Relaxed structures from a DFT study of CH2C(O)CHCCH adsorbed on Al-terminated NiAl(100)

They can include metastable forms and reference structures, such as a clean host or a free molecule. Learned potentials proposed many of the starting structures, and made any amorphous part.

A slab (Al48C5H4Ni36O), relaxed in rev-vdW-DF2 with the first 48 atoms held:
94
Lattice="10.3862 0 0 -3.9947 9.5872 0 0 0 25" pbc="T T F"
Al 1.997 0.4 6
Al 5.992 1.198 6
Al -0.399 1.997 6
Al 3.595 2.796 6
Al 7.59 3.595 6
Al 1.198 4.394 6
Al 5.193 5.193 6
Al -1.198 5.992 6
Al 2.796 6.791 6
Al 6.791 7.59 6
Al 0.399 8.389 6
Al 4.394 9.188 6
Ni 0 0 7.44
Ni 3.995 0.799 7.44
Ni 7.989 1.598 7.44
Ni 1.598 2.397 7.44
Ni 5.593 3.196 7.44
Ni -0.799 3.995 7.44
Ni 3.196 4.794 7.44
Ni 7.19 5.593 7.44
Ni 0.799 6.392 7.44
Ni 4.794 7.19 7.44
Ni -1.598 7.989 7.44
Ni 2.397 8.788 7.44
Al 1.997 0.4 8.881
Al 5.992 1.198 8.881
Al -0.399 1.997 8.881
Al 3.595 2.796 8.881
Al 7.59 3.595 8.881
Al 1.198 4.394 8.881
Al 5.193 5.193 8.881
Al -1.198 5.992 8.881
Al 2.796 6.791 8.881
Al 6.791 7.59 8.881
Al 0.399 8.389 8.881
Al 4.394 9.188 8.881
Ni 0 0 10.321
Ni 3.995 0.799 10.321
Ni 7.989 1.598 10.321
Ni 1.598 2.397 10.321
Ni 5.593 3.196 10.321
Ni -0.799 3.995 10.321
Ni 3.196 4.794 10.321
Ni 7.19 5.593 10.321
Ni 0.799 6.392 10.321
Ni 4.794 7.19 10.321
Ni -1.598 7.989 10.321
Ni 2.397 8.788 10.321
Al 0.402 8.414 11.735
Al 1.977 0.439 11.771
Al 5.987 1.159 11.762
Al -0.395 2.003 11.787
Al 3.599 2.787 11.766
Al 7.623 3.605 11.759
Al 1.207 4.37 11.762
Al 5.202 5.202 11.773
Al -1.224 5.991 11.753
Al 2.833 6.796 11.767
Al 6.749 7.594 11.775
Al 4.394 9.165 11.804
Ni 0.796 6.398 13.019
Ni 5.658 3.158 13.142
Ni -1.631 8.036 13.135
Ni 7.957 1.594 13.186
Ni 3.199 4.789 13.175
Ni 0.015 0.008 13.322
Ni 3.952 0.797 13.283
Ni 1.614 2.434 13.338
Ni -0.723 4.063 13.296
Ni 7.189 5.616 13.266
Ni 2.383 8.693 13.342
Ni 4.766 7.144 13.419
Al 0.335 8.352 14.539
Al 5.983 1.178 14.59
Al -0.467 2.032 14.602
Al 3.684 2.829 14.604
Al 7.608 3.599 14.586
Al 5.2 5.091 14.617
Al -1.209 6.016 14.649
Al 6.813 7.591 14.638
Al 4.377 9.222 14.645
Al 1.994 0.472 14.699
Al 1.271 4.393 14.733
Al 2.708 6.689 14.695
C 1.403 5.861 16.14
C 0.141 6.571 16.053
O -2.486 7.341 16.153
C -1.605 8.225 16.63
C -0.23 7.785 16.708
C -2.014 9.583 16.792
H 0.943 0.145 17.11
H 1.899 5.85 17.125
H 2.701 0.645 17.303
H 0.438 8.332 17.388

A slab (Al48C5H4Ni36O), relaxed in rev-vdW-DF2 with the first 48 atoms held:
94
Lattice="10.3862 0 0 -3.9947 9.5872 0 0 0 25" pbc="T T F"
Al 1.997 0.4 6
Al 5.992 1.198 6
Al -0.399 1.997 6
Al 3.595 2.796 6
Al 7.59 3.595 6
Al 1.198 4.394 6
Al 5.193 5.193 6
Al -1.198 5.992 6
Al 2.796 6.791 6
Al 6.791 7.59 6
Al 0.399 8.389 6
Al 4.394 9.188 6
Ni 0 0 7.44
Ni 3.995 0.799 7.44
Ni 7.989 1.598 7.44
Ni 1.598 2.397 7.44
Ni 5.593 3.196 7.44
Ni -0.799 3.995 7.44
Ni 3.196 4.794 7.44
Ni 7.19 5.593 7.44
Ni 0.799 6.392 7.44
Ni 4.794 7.19 7.44
Ni -1.598 7.989 7.44
Ni 2.397 8.788 7.44
Al 1.997 0.4 8.881
Al 5.992 1.198 8.881
Al -0.399 1.997 8.881
Al 3.595 2.796 8.881
Al 7.59 3.595 8.881
Al 1.198 4.394 8.881
Al 5.193 5.193 8.881
Al -1.198 5.992 8.881
Al 2.796 6.791 8.881
Al 6.791 7.59 8.881
Al 0.399 8.389 8.881
Al 4.394 9.188 8.881
Ni 0 0 10.321
Ni 3.995 0.799 10.321
Ni 7.989 1.598 10.321
Ni 1.598 2.397 10.321
Ni 5.593 3.196 10.321
Ni -0.799 3.995 10.321
Ni 3.196 4.794 10.321
Ni 7.19 5.593 10.321
Ni 0.799 6.392 10.321
Ni 4.794 7.19 10.321
Ni -1.598 7.989 10.321
Ni 2.397 8.788 10.321
Al 5.981 1.222 11.739
Al 0.376 8.389 11.744
Al 1.945 0.401 11.785
Al -0.403 1.977 11.802
Al 3.567 2.835 11.774
Al 7.586 3.562 11.761
Al 1.211 4.382 11.791
Al 5.197 5.194 11.769
Al -1.164 6.002 11.757
Al 2.82 6.762 11.755
Al 6.797 7.6 11.776
Al 4.436 9.199 11.765
Ni 2.41 8.787 13.005
Ni 3.917 0.848 13.151
Ni -0.823 3.99 13.188
Ni 7.264 5.568 13.152
Ni 4.789 7.216 13.193
Ni 7.96 1.504 13.337
Ni 5.544 3.213 13.26
Ni 0.905 6.412 13.251
Ni -1.608 8.013 13.273
Ni 1.596 2.371 13.356
Ni 3.225 4.837 13.372
Ni 6.362 9.558 13.415
Al 5.9 1.159 14.52
Al 0.444 8.38 14.53
Al -0.442 2.031 14.641
Al 7.572 3.579 14.577
Al 1.14 4.411 14.613
Al 5.291 5.245 14.598
Al -1.155 6.002 14.575
Al 6.794 7.509 14.622
Al 2.042 0.355 14.72
Al 3.598 2.877 14.693
Al 2.857 6.806 14.742
Al 4.282 9.103 14.727
C 1.644 9.006 16.034
C 2.921 8.293 16.146
O 3.776 2.524 16.492
C 5.31 0.69 16.603
C 3.938 1.218 16.651
C 2.755 0.418 16.751
H -1.11 8.986 17.13
H 1.922 0.966 17.212
H 6.028 1.261 17.215
H 3.371 8.256 17.153
